Q: What does PET-MAD-S 1.6+D3(BJ) (machine-learned potential) give for Al$_{2}$YSc$_{2}$N$_{5}$ (space group C2/m, no. 12)?
A: The V/N is 10.7 Å³/atom.